Calculated properties

| crystal | space group | case | method | remark | result |
|---|---|---|---|---|---|
| amorphous Ga-Zn-O with Ga:Zn = 1:5 | - | Zn atom (bonded to 4 O; to 5 O without the defect; 2.02 Å from the defect) at an O vacancy (charge +2; the missing O was bonded to 4 Zn; nearest metals Zn at 1.9 Å, Zn at 2.0 Å, Zn at 2.3 Å, Zn at 2.4 Å and Ga at 2.9 Å) | r²SCAN | such values missed their lab check; a learned potential made the glass | quadrupole coupling C_Q of ⁶⁷Zn -22.1 MHz; field-gradient asymmetry η 0.60 |
| Fe diffusion along the coincidence interface of Cu(111) with β-Si3N4(0001) | - | matched at 9:1 surface cells, rotated by 0°, Si3N4 strained by -0.3% and -0.3% | r²SCAN | this method missed its lab check; an idealized interface; may depend on the cell's width | migration barrier of the Fe interstitial or interstitialcy (along [-101]) 1.89 eV; migration barrier of the Fe interstitial or interstitialcy (along [1-21]) 1.89 eV |
| bare cubic TaN(100), distorted | - | surface Ta atom (bonded to 4 N, and to P of the adsorbate; 0.7 Å below the adsorbate-free surface's top heavy atom; one of 2 alike) beside reacted PCl3 (split into P (on N and Ta) and 3 × Cl (on Ta)), coverage 0.65 per nm² | r2SCAN ΔSCF on r2SCAN+rVV10 geometries | its lab check passed, but had no case like this; the thin slab distorts; the surface is metastable, as it has a lower form; the slab is probably too thin, so it may be 0.4 eV off; other products may be lower | core-level Ta 4f7/2 binding-energy shift (relative to the substrate's own line) -0.54 eV; initial-state part of the Ta 4f7/2 shift (relative to the substrate's own line) -0.66 eV; final-state (screening) part of the Ta 4f7/2 shift (relative to the substrate's own line) 0.12 eV |
| aqueous-phase scission of the Si-O linkage by HF2⁻ in the Si(CH3)(OH)2-OSiH3 cluster representing an organosilicate low-κ dielectric | - | no added explicit water, 1 mol L⁻¹ etchant, associative reaction path | LC-ωPBE-D3(BJ)/SMD//B3LYP-D4 | this method missed its lab check; with so few waters the barrier may be far off | Gibbs energy barrier at 25 °C (largest rise from the reactants or any minimum reached first) 48.6 kJ/mol; log10 of the Eyring rate per bond in s⁻¹ (25 °C, 1 mol/L of etchant) 4.3 |
| amorphous Ga-Zn-O with Ga:Zn = 1:2 | - | Zn atom (bonded to 3 O; 3.89 Å from the defect) at interstitial H (charge +1; as a hydroxyl; nearest metals Zn at 2.3 Å, Zn at 2.4 Å, Ga at 2.6 Å, Zn at 2.7 Å and Zn at 3.1 Å) | HSE06 on r2SCAN geometries | such values missed their lab check; a learned potential made the glass; includes a lasting rearrangement of the glass | quadrupole coupling C_Q of ⁶⁷Zn 53.7 MHz |
| LaCl3 (10-10) surface | - | reaction La(CH3COO)2* + Cl* → La vacancy + LaCl(CH3COO)2(g) at a top La atom (originally bonded to 8 Cl), A = 1.96 nm² per surface cell | r2SCAN+rVV10 | not checked against measurements | desorption energy of the etch product 5.06 eV |
| a-Si3N4 surface model with 4.3 NH2 sites and 4.3 NH sites per nm² | - | etch step (*N)3Si(NH2) + HF(g) + H2O(g) → (*N)2SiF(NH2) + *NH + H2O(g) (HF breaking the Si-N back bond, with H2O as the proton's relay), Si site with initial Si-N bond lengths of 1.72, 1.75, 1.77 and 1.77 Å, cleavage of the 1.77 Å bond, 1.16 nm² surface cell | RPBE//r2SCAN+rVV10 | r2SCAN+rVV10 missed its lab check on barriers; a higher saddle may lie on the way; a lower path may exist; a proton is already shared or passed in the adsorbed state; its edge-sharing tetrahedra may be unusually reactive; one patch of a glass that a learned potential made; one site of one small amorphous model; the surface is metastable, as it has a lower form | activation barrier (from the adsorbed state) 1.96 eV |
| ferroelectric o-phase (Pca21) HfO2 (001) layer between two grounded W (110) contacts | - | 8 cation planes thick, bcc W strained to fit the film, abrupt single-domain model, polarization counted from cubic fluorite, with 1/2 N added for each outermost cation at its top interface, at the top electrode | PBEsol with a finer k-mesh on r2SCAN+rVV10 geometries | the same calculation in r2SCAN+rVV10 missed its lab check; includes any change in the interface's bonding | change in the electron barrier on polarization switching (pointing away from the electrode minus toward it) -0.06 eV |
| ferroelectric o-phase (Pca21) Hf0.5Zr0.5O2 (111) layer between two grounded Ru (0001) contacts | - | 6 cation planes thick, ordered alloy, hcp Ru strained to fit the film, abrupt single-domain model, polarization counted from cubic fluorite, with Sc in place of all the outermost cations and 1/2 O removed for each outermost cation at its top interface, polarized toward the top interface | RPBE on r2SCAN+rVV10 geometries | the same calculation in HSE06 missed its lab check | electron barrier (interface that the polarization points away from) 1.61 eV; electron barrier (interface that the polarization points toward) 1.93 eV; hole barrier (interface that the polarization points away from) 2.49 eV; hole barrier (interface that the polarization points toward) 2.17 eV |
| bond-breaking step HCHO* → HCO* + hydrogen adatom on rhodium (111) with a preadsorbed CH2CHCH2 density of 3.0 nm⁻² | - | lateral cell area: 1.01 nm² | harmonic transition-state theory on optB88-vdW//rev-vdW-DF2 | the same calculation in rev-vdW-DF2 missed its lab check on clean surfaces' barriers | log10 of the forward rate constant in s⁻¹ (200 °C) 12.4; log10 of the forward rate constant in s⁻¹ (300 °C) 12.6; log10 of the forward rate constant in s⁻¹ (400 °C) 12.7; log10 of the backward rate constant in s⁻¹ (300 °C, per site at unit coverages) 7.2 |
| oxygen vacancy in amorphous In–Sn–O (In:Sn = 9:1) | - | 20 potential electron traps sampled, Fermi level at the conduction band bottom | r²SCAN | a learned potential made the glass; not checked against measurements | share of sites whose stable charge is +2 100 % |
| gaseous YCl2(OtBu) | - | name: (tert-butoxo)dichloroyttrium | G0W0@ωB97X-D3(BJ)//ωB97X-D3(BJ) | not checked against measurements | binding energy of occupied level 1 (counted from the highest, with levels of like energy grouped) 10.6 eV; binding energy of occupied level 2 (counted from the highest, with levels of like energy grouped) 11.3 eV; binding energy of occupied level 3 (counted from the highest, with levels of like energy grouped) 11.5 eV; binding energy of occupied level 4 (counted from the highest, with levels of like energy grouped) 11.9 eV; binding energy of occupied level 5 (counted from the highest, with levels of like energy grouped) 12.2 eV; binding energy of occupied level 6 (counted from the highest, with levels of like energy grouped) 12.8 eV |
| dissociation of adsorbed TaBr5 into adsorbed TaBr4 and adsorbed Br on the Al-terminated (110) surface of Al3Ta precovered with 7.2 Br per nm² | - | lateral cell area: 1.4 nm² | rev-vdW-DF2 | this method missed its lab check on clean surfaces' barriers; the layer has a lower arrangement that the search missed; the surface itself rearranges; the layer rearranges into a higher form than its reference, and a lower one may exist; may include a further rebuilding of the surface; only an estimate, as no saddle converged; it binds differently on the clean surface | energy of the transition state less that on the clean surface, both relative to the gas 2.70 eV |
| ordered Hf0.5Zr0.5O2 | Pc, #7 | titanium-aluminum pair (Ti_Hf–Al_Hf), polar orthorhombic phase, Hf and Zr in alternate (001) planes, charge 0, spin 1/2, about C1 symmetry, nucleus: Al with 6 O at 1.87 to 2.02 Å, part of the defect, 1.87 Å from the atom with the most spin | r2SCAN on HSE06 geometries | a lower, rearranged state exists | quadrupole coupling eQVzz/h of ²⁷Al -5.14 MHz; net spin on the atom (in its Voronoi cell) -0.009 electrons |
| C on O's site with added F near the interface of amorphous HfO2 on amorphous InGaZnO4 | - | 6.1 Å into the amorphous InGaZnO4 from interface 1 | r²SCAN | one site in one model; includes a wider rearrangement of the stack; an unsure charge correction; not checked against measurements | binding energy (positive if bound) relative to interstitial F 5.0 Å into the amorphous InGaZnO4 (Fermi level at the VBM of amorphous InGaZnO4) 1.55 eV; binding energy (positive if bound) relative to interstitial F 5.0 Å into the amorphous InGaZnO4 (Fermi level at mid-gap of amorphous InGaZnO4) 1.55 eV; binding energy (positive if bound) relative to interstitial F 5.0 Å into the amorphous InGaZnO4 (Fermi level at the CBM of amorphous InGaZnO4) 1.55 eV |
| amorphous In-Ga oxide (In:Ga = 1:5) | - | O atom (bonded to 1 In and 2 Ga at 1.82 to 2.05 Å), defect-free, quenched sample 8 | r2SCAN with semicore states | such values missed their lab check; a learned potential made the glass | quadrupole coupling C_Q of ¹⁷O 4.58 MHz |
| reactant complex of the gas-phase ligand exchange Cu(P(CH3)3)(acac) + BH3 → CuH(P(CH3)3) + BH2OC(CH3)(CHC(CH3)(O)) | - | singlet; acac: acetylacetonate | ωB97X-D3(BJ) | - | B-O distance (bond that the reaction forms) 1.59 Å; B-O Mayer bond order (bond that the reaction forms) 0.59 |
| chlorine-doped cubic ZnS (space group F-43m), 1.56% S-site substitution, 4.0×10²⁰ cm⁻³ | - | periodic neutral impurities, r2SCAN lattice of the undoped host, spin-orbit coupling neglected | TASK on r2SCAN geometries | not checked against measurements | Fermi level above the conduction band edge (undoped host with as many electrons in jellium) 0.641 eV |
| adsorbate-free Mo(110) | - | C atom (in C4H11NSi; bonded to 2 H, N and C) of reacted SiH3(NEt2) (split into C4H11NSi (on Mo) and 2 × H (on Mo)), θ = 0.89 nm⁻² | r2SCAN ΔSCF on r2SCAN+rVV10 geometries | not checked against measurements; other products may be lower | core-level C 1s binding-energy shift (relative to C bonded to 2 H, N and C in gaseous SiH3(NEt2), after adding the adsorbate-free surface's work function) -0.89 eV; initial-state part of the C 1s shift (relative to C bonded to 2 H, N and C in gaseous SiH3(NEt2), after adding the adsorbate-free surface's work function) 1.29 eV; final-state (screening) part of the C 1s shift (relative to C bonded to 2 H, N and C in gaseous SiH3(NEt2), after adding the adsorbate-free surface's work function) -2.18 eV |
| monoclinic gallium sesquioxide | - | iron-chlorine pair (Fe_Ga–Cl_O), charge +1, spin 5/2, on the O site with 3 Ga at a mean 1.91 Å and the Ga site with 6 O at a mean 2.00 Å, about C1 symmetry, nucleus: Cl with 2 Ga at 2.27 to 2.40 Å and 1 Fe at 2.40 Å, part of the defect, 2.4 Å from the atom with the most spin | r2SCAN on HSE06 geometries | - | quadrupole coupling eQVzz/h of ³⁵Cl -14.6 MHz; net spin on the atom (in its Voronoi cell) 0.068 electrons |
| bare Co(0001) | - | surface Co atom (bonded to 9 Co, and to 2 C of the adsorbate; 0.1 Å above the adsorbate-free surface's top heavy atom; one of 3 alike) beside intact adsorbed thiophene, coverage 1.19 per nm² | r2SCAN ΔSCF on r2SCAN+rVV10 geometries | its lab check passed, but had no case like this; at best metastable, as a reacted form is lower; about the mean of a spin-split line | core-level Co 2p3/2 binding-energy shift (relative to the substrate's own line) -0.10 eV; initial-state part of the Co 2p3/2 shift (relative to the substrate's own line) -0.26 eV; final-state (screening) part of the Co 2p3/2 shift (relative to the substrate's own line) 0.16 eV |
| otherwise passivated Si(110):H surface | - | reaction PH2* + H* → PH* + H2(g) (elimination from an adsorbed fragment; the group's H leaves with the other site's H) at two bonded surface atoms (Ge-PH2 and Ge-H), lateral cell size 1.25 nm² | HSE06-D3(BJ)//r2SCAN+rVV10 | not checked against measurements | activation barrier 2.16 eV; overall barrier (largest rise from any state to a later one, desorption included) 2.16 eV |
| a-HfO2/a-InGaZn4O7 stack | - | Hf atom (bonded to 6 O at 1.96 to 2.26 Å; 3.0 Å from the defect's centre; 3.0 Å into the amorphous HfO2 from the interface) at an O vacancy with added 2 H (charge +4; 1.8 Å into the amorphous HfO2 from the interface) in a stack | HSE | one small model of the interface; includes a wider rearrangement of the stack; the passivant doesn't stay bonded at the defect | intrinsic-atomic-orbital (IAO) charge of Hf (ground state) 1.56 e |
| hydroxylated bixbyite In2O3(111), with 3.4 bridging OH per nm² | - | reaction OH* + tBuOH → OtBu* + H2O (surface group's replacement), 1.78 nm² cell | RPBE//r2SCAN+rVV10 | not checked against measurements; the product isn't quite the equation's | reaction energy (from the separated reactants to the separated products) 0.29 eV; reaction energy (from the separated reactants to the adsorbed products, before desorption) 0.22 eV; desorption energy of the gaseous product 0.07 eV |